Q: What does DFT-r2SCAN give for an O atom (bonded to 1 In, 1 Ga and 1 Zn; 3.16 Å from the defect) at an O vacancy holding one H (charge +1; as H on metal; the missing O was bonded to 4 In; nearest metals In at 2.0 Å, In at 2.2 Å, In at 2.2 Å, In at 2.3 Å and Ga at 3.3 Å) in amorphous In-Ga-Zn oxide (In:Ga:Zn = 3:2:1) (remark: such values missed their lab check; a learned potential made the glass)?
A: The C_Q(¹⁷O) is 4.21 MHz and the EFG asymmetry parameter η is 0.45.

Task: estimate the DFT-r2SCAN result for an O atom (bonded to 3 In and 1 Zn at 1.99 to 2.21 Å) (the higher in coupling of 2 such) in amorphous In-Ga-Zn oxide (In:Ga:Zn = 2:1:3) (defect-free, quenched sample 5) (remark: such values missed their lab check; a learned potential made the glass).
Answer: C_Q(¹⁷O) 0.81 MHz and EFG asymmetry parameter η 0.79

Q: What does DFT-r2SCAN give for an O atom (bonded to 2 Ga and 2 Zn at 1.84 to 2.28 Å) in amorphous Ga-Zn-O with Ga:Zn = 1:1 (defect-free, quenched sample 3) (remark: such values missed their lab check; a learned potential made the glass)?
A: The C_Q(¹⁷O) is -2.46 MHz and the EFG asymmetry parameter η is 0.71.

Task: estimate the DFT-r2SCAN result for an O atom (bonded to 4 Zn at 1.93 to 2.03 Å) in amorphous In-Zn oxide (In:Zn = 1:3) (defect-free, quenched sample 7) (remark: such values missed their lab check; a learned potential made the glass).
Answer: C_Q(¹⁷O) -2.09 MHz and EFG asymmetry parameter η 0.62

Task: estimate the HSE06 on r2SCAN geometries result for an O atom (bonded to 1 In and 2 Ga; to 2 In and 2 Ga without the defect; 3.89 Å from the defect) at an O vacancy (charge +2; the missing O was bonded to 3 Ga; nearest metals Ga at 2.2 Å, Ga at 2.2 Å, Ga at 2.8 Å, Ga at 2.9 Å and Ga at 3.5 Å) in amorphous In-Ga-O with In:Ga = 1:1 (remark: such values missed their lab check; a learned potential made the glass).
Answer: C_Q(¹⁷O) 3.93 MHz

Q: What does LAK on r2SCAN geometries give for an O atom (bonded to 3 In and 1 Ga; 2.68 Å from the defect) at an O vacancy (charge 0; the missing O was bonded to 2 In and 2 Ga; nearest metals In at 1.9 Å, Ga at 2.1 Å, Ga at 2.2 Å, In at 2.4 Å and Zn at 2.9 Å) in In-Ga-Zn oxide (amorphous, 2:1:2 metal atomic ratio) (remark: such values missed their lab check; a learned potential made the glass; it may ionize in a larger cell)?
A: The C_Q(¹⁷O) is 1.85 MHz.

Q: What does LAK on r2SCAN geometries give for an O atom (bonded to 1 In, 1 Ga and 2 Zn; 2.82 Å from the defect) at an O vacancy with one H 3.6 Å away (charge -1; as H on metal; the missing O was bonded to 2 In, 1 Ga and 1 Zn; the metals nearest to the vacant site are Zn at 1.8 Å, In at 1.8 Å, Zn at 2.5 Å, In at 2.7 Å and In at 3.5 Å) in In-Ga-Zn oxide (amorphous, 4:1:1 metal atomic ratio) (remark: such values missed their lab check; a learned potential made the glass; it may ionize in a larger cell; metals trap two of the electrons, and in HSE06 such forms are almost never as stable as charge +1)?
A: The C_Q(¹⁷O) is 3.38 MHz.

Task: estimate the DFT-r2SCAN result for an O atom (bonded to 1 In and 3 Zn at 2.00 to 2.26 Å) in amorphous In-Zn-O with In:Zn = 1:5 (defect-free, quenched sample 6) (remark: such values missed their lab check; a learned potential made the glass).
Answer: C_Q(¹⁷O) 4.11 MHz and EFG asymmetry parameter η 0.30

Q: What does HSE06 on r2SCAN geometries give for an O atom (bonded to 1 In and 2 Ga; 2.60 Å from the defect) at interstitial H (charge -1; as a hydroxyl; nearest metals Ga at 2.5 Å, In at 2.7 Å, Ga at 2.8 Å, Ga at 3.0 Å and In at 3.1 Å) in amorphous In-Ga oxide (In:Ga = 1:2) (remark: such values missed their lab check; a learned potential made the glass; metals trap two of the electrons, and in HSE06 such forms are almost never as stable as charge +1)?
A: The C_Q(¹⁷O) is 6.74 MHz.

Task: estimate the DFT-r2SCAN result for an O atom (bonded to 3 In and 1 Zn; 2.62 Å from the defect) at interstitial H (charge +1; as a hydroxyl; nearest metals Zn at 2.4 Å, Zn at 2.4 Å, In at 2.6 Å, Ga at 2.7 Å and In at 2.9 Å) in In-Ga-Zn oxide (amorphous, 5:1:6 metal atomic ratio) (remark: such values missed their lab check; a learned potential made the glass).
Answer: C_Q(¹⁷O) 2.01 MHz and EFG asymmetry parameter η 0.77

Task: estimate the DFT-r2SCAN result for an O atom (bonded to 3 Zn; 3.73 Å from the defect) at an O vacancy with one H 2.9 Å away (charge -1; as H on metal; the missing O was bonded to 4 Zn; the metals nearest to the vacant site are Zn at 1.1 Å, Zn at 1.6 Å, Zn at 2.2 Å, Zn at 3.2 Å and Zn at 3.3 Å) in amorphous In-Ga-Zn oxide (In:Ga:Zn = 1:1:4) (remark: such values missed their lab check; a learned potential made the glass; metals trap two of the electrons, and in HSE06 such forms are almost never as stable as charge +1; includes a lasting rearrangement of the glass).
Answer: C_Q(¹⁷O) 4.19 MHz and EFG asymmetry parameter η 0.34

Q: What does DFT-r2SCAN give for an O atom (bonded to 1 In and 2 Zn; 3.35 Å from the defect) at an O vacancy holding two H (charge +2; as one H on metal and a hydroxyl; the missing O was bonded to 4 In; nearest metals In at 1.9 Å, In at 2.4 Å, In at 2.5 Å, In at 2.9 Å and Zn at 3.5 Å) in amorphous In-Zn oxide (In:Zn = 2:1) (remark: such values missed their lab check; a learned potential made the glass)?
A: The C_Q(¹⁷O) is -1.96 MHz and the EFG asymmetry parameter η is 0.69.

Task: estimate the LAK on r2SCAN geometries result for an O atom (bonded to 3 In and 1 Ga; 4.00 Å from the defect) at interstitial H (charge +1; as a hydroxyl; nearest metals In at 2.6 Å, Ga at 2.6 Å, Ga at 2.7 Å, In at 2.9 Å and In at 2.9 Å) in amorphous In-Ga-O with In:Ga = 3:1 (remark: such values missed their lab check; a learned potential made the glass).
Answer: C_Q(¹⁷O) 1.44 MHz

Task: estimate the LAK on r2SCAN geometries result for an O atom (bonded to 4 Ga; 3.95 Å from the defect) at an O vacancy (charge 0; the missing O was bonded to 4 Ga; nearest metals Ga at 1.2 Å, Ga at 1.7 Å, Ga at 2.2 Å, Ga at 2.5 Å and Ga at 3.5 Å) in amorphous Ga2O3 (remark: such values missed their lab check; a learned potential made the glass).
Answer: C_Q(¹⁷O) 2.84 MHz

Task: estimate the DFT-r2SCAN result for an O atom (bonded to 3 In and 1 Zn; to 2 In and 1 Zn without the defect; 2.93 Å from the defect) at interstitial H (charge -1; as a hydroxyl; nearest metals Zn at 2.4 Å, In at 2.6 Å, In at 2.9 Å, In at 3.0 Å and In at 3.0 Å) in amorphous In-Zn-O with In:Zn = 5:1 (remark: such values missed their lab check; a learned potential made the glass; the structure isn't a minimum in HSE06; it may ionize in a larger cell; metals trap two of the electrons, and in HSE06 such forms are almost never as stable as charge +1; includes a lasting rearrangement of the glass).
Answer: C_Q(¹⁷O) 1.91 MHz and EFG asymmetry parameter η 0.39

Q: What does HSE06 on r2SCAN geometries give for an O atom (bonded to 2 Ga and 1 Zn; 3.21 Å from the defect) at interstitial H (charge +1; as a hydroxyl; nearest metals Ga at 2.3 Å, In at 2.8 Å, Ga at 3.0 Å, Zn at 3.1 Å and Ga at 3.2 Å) in In-Ga-Zn oxide (amorphous, 1:4:1 metal atomic ratio) (remark: such values missed their lab check; a learned potential made the glass; includes a lasting rearrangement of the glass)?
A: The C_Q(¹⁷O) is 6.15 MHz.